Simulation summary

At the r2SCAN meta-GGA level, Ti2Zn3Si (Pmc21) shows a net magnetization of 0.00 Bohr magnetons per atom.
At the r2SCAN meta-GGA level, ZnAuF3 (P31m) shows a ρ of 7.79 g/cm³, an energy relative to competing phases of 75 meV atom⁻¹ and an E_coh of 3.31 eV/atom.
According to r2SCAN meta-GGA, Bi2MoO6 (Cmce) has a ρ of 8.41 g/cm³, an energy relative to competing phases of 57 meV atom⁻¹ and an E_coh of 4.69 eV/atom. When Bi2MoO6 (γ, Pca21) is measured, the density is 8.26 g/cm³ (observed density).
At the r2SCAN+U level, RbFe3O5 (No. 202) shows a ΔH_f of -1.59 eV/atom.
At the r2SCAN meta-GGA level, the (110) surface of MnCoSi2 (P21) shows a surface energy σ of 1.86 J m⁻².
At the PBEsol+DMFT at 300 K with a fixed double counting, paramagnetic level, Rb2Na2InTi4SbTe8 (Cm) (double counting: fixed, kelvin: 300) shows a DMFT gap in the paramagnetic phase of 0.0 eV, a m*/m_DFT from DMFT of 2.42, a DMFT-calculated electronic heat capacity coefficient per f.u. of 178.7 mJ/(mol K²), a largest dynamically screened local magnetic moment along a single axis in the paramagnetic phase (DMFT) of 0.85 Bohr magnetons and a largest instantaneous local magnetic moment along one axis from DMFT of 1.71 Bohr magnetons.
According to r2SCAN+rVV10, Ti2MnNiSi2(120) (No. 31) has a surface energy σ of 2.29 J m⁻².
At the r2SCAN+rVV10 level, SnMoN (No. 2) shows a computed energy gap of 0.00 eV.
According to r2SCAN+rVV10, K5HfO3N (Pbca) has an atomic volume of 20.7 A^3/atom.
According to r2SCAN+rVV10, FePdSb4 (No. 10) has a shear modulus of elasticity of 50 GPa and a modulus of elasticity in tension of 127 GPa.
According to r2SCAN meta-GGA, MnCoNi2Be2 (No. 99) has an atomic volume of 9.7 A^3/atom.
At the r2SCAN meta-GGA level, Rb2TiIr3O12 (No. 166) shows an atomic volume of 14.4 A^3/atom.
At the r2SCAN meta-GGA level, Ru3Ir (P63/mmc) shows a ΔH_f of 0.01 eV/atom.
At the r2SCAN+U level, ZrTiO3 (No. 19) shows an atomic volume of 12.1 A^3/atom.
According to r2SCAN meta-GGA, WRh(111) (No. 51) has a workfunction of 4.77 eV.
At the r2SCAN meta-GGA level, BaFe2O4 (No. 166) shows a ΔH_f of -2.03 eV/atom.
At the r2SCAN+rVV10 level, Sr3O(OH)4 (No. 164) shows a ΔH_f of -2.14 eV/atom.
According to r2SCAN meta-GGA, Na2OsF7 (No. 62) (remark: the magnetic order is undecided) has a net magnetization of 0.00 Bohr magnetons per atom.
At the r2SCAN meta-GGA level, GaTi2SiN5 (No. 11) shows an atomic volume of 10.5 A^3/atom.
At the r2SCAN+U level, MgCoB2O5 (P-1) shows a ΔH_f of -2.50 eV/atom.
According to r2SCAN+U+rVV10, BiV3O6 (No. 33) has an atomic volume of 11.6 A^3/atom.
According to r2SCAN meta-GGA, YCuO3 (Pnma) has an atomic volume of 11.2 A^3/atom.
At the r2SCAN+DMFT at 600 K, paramagnetic level, BiNi2ScO6 (No. 26) shows a largest instantaneous local magnetic moment along one axis from DMFT of 1.43 Bohr magnetons, a largest dynamically screened local magnetic moment along a single axis in the paramagnetic phase (DMFT) of 0.77 Bohr magnetons and a DMFT band gap in the paramagnetic phase of 0.0 eV.
At the r2SCAN meta-GGA level, Co3H2 (P-31c) shows an incompressibility of 222 GPa.